First-principles data

When ScPd2Al3 in P6/mmm is calculated with r2SCAN meta-GGA, the enthalpy of formation is -0.8 eV/atom.